DFT results

Within PBEsol, Sc2Nb2SnGe in Imma is found to have an electronic DOS in a window of about ±0.4 eV centered on the Fermi energy of 0.784 states/eV per atom and an ω_max(Γ) of the simulation cell of 264.9 1/cm.